Calculated properties

When Sr₃CaSi₈ (R32) is calculated with r2SCAN, the size of the Ca NMR quadrupolar coupling C_Q is 1.67 MHz and the maximum calcium nuclear quadrupole resonance (NQR) frequency is 0.359 MHz.
We ran r2SCAN+U on MnVO4 (Pc) and found that its size of the V NMR quadrupolar coupling C_Q is 8.35 MHz and its maximum vanadium nuclear quadrupole resonance (NQR) frequency is 1.62 MHz.
When MgNi₂Sn₄ (R-3m) is calculated with r2SCAN, the size of the Ni NMR quadrupolar coupling C_Q is 1.26 MHz and the maximum nickel nuclear quadrupole resonance (NQR) frequency is 0.629 MHz.
When Ti₅Ga₂Sb₂ (Cmce) is calculated with r2SCAN, the size of the Sb NMR quadrupolar coupling C_Q is 105 MHz and the maximum antimony nuclear quadrupole resonance (NQR) frequency is 29.6 MHz.
When CaCoGa₅ (P4/mmm) is calculated with r2SCAN, the size of the Co NMR quadrupolar coupling C_Q is 9.85 MHz and the maximum cobalt nuclear quadrupole resonance (NQR) frequency is 2.11 MHz.
We ran r2SCAN on DyBi₂O₄Br (P4/mmm) and found that its size of the O NMR quadrupolar coupling C_Q is 4.04 MHz, its maximum oxygen nuclear quadrupole resonance (NQR) frequency is 1.09 MHz, its principal component of the electric field gradient at the bromine site is 4.14 ×10²¹ V/m², its Br-site field-gradient asymmetry parameter is 0.00, its size of the Br NMR quadrupolar coupling C_Q is 30.9 MHz and its maximum bromine nuclear quadrupole resonance (NQR) frequency is 15.5 MHz.
When CaCu2BS4 (I-42m) is calculated with r2SCAN, the size of the Cu NMR quadrupolar coupling C_Q is 8.91 MHz, the maximum copper nuclear quadrupole resonance (NQR) frequency is 4.45 MHz, the principal component of the electric field gradient at the boron site is 0.16 ×10²¹ V/m², the B-site field-gradient asymmetry parameter is 0.00, the size of the B NMR quadrupolar coupling C_Q is 0.156 MHz and the maximum boron nuclear quadrupole resonance (NQR) frequency is 0.078 MHz.
When Sr₂MnZrSe₅ (Cmc2₁) is calculated with r2SCAN+rVV10, the size of the Zr NMR quadrupolar coupling C_Q is 27.8 MHz and the maximum zirconium nuclear quadrupole resonance (NQR) frequency is 8.27 MHz.
When VNi7Sb2As2 (I4/mmm) is calculated with r2SCAN, the size of the Sb NMR quadrupolar coupling C_Q is 61.4 MHz, the maximum antimony nuclear quadrupole resonance (NQR) frequency is 18.4 MHz, the principal component of the electric field gradient at the arsenic site is -7.46 ×10²¹ V/m², the As-site field-gradient asymmetry parameter is 0.00, the size of the As NMR quadrupolar coupling C_Q is 56.1 MHz and the maximum arsenic nuclear quadrupole resonance (NQR) frequency is 28.0 MHz.
When Mn₂CrVTe₆ (R3) is calculated with r2SCAN+rVV10, the size of the V NMR quadrupolar coupling C_Q is 1.70 MHz and the maximum vanadium nuclear quadrupole resonance (NQR) frequency is 0.365 MHz.
When ScNi2Pd (P4/mmm) is calculated with r2SCAN, the size of the Ni NMR quadrupolar coupling C_Q is 5.05 MHz, the maximum nickel nuclear quadrupole resonance (NQR) frequency is 2.91 MHz, the principal component of the electric field gradient at the palladium site is -7.99 ×10²¹ V/m², the Pd-site field-gradient asymmetry parameter is 0.00, the size of the Pd NMR quadrupolar coupling C_Q is 128 MHz and the maximum palladium nuclear quadrupole resonance (NQR) frequency is 38.3 MHz.
We ran r2SCAN on Y₂RhAl₃ (P6₃/mmc) and found that its size of the Al NMR quadrupolar coupling C_Q is 6.05 MHz and its maximum aluminum nuclear quadrupole resonance (NQR) frequency is 1.78 MHz.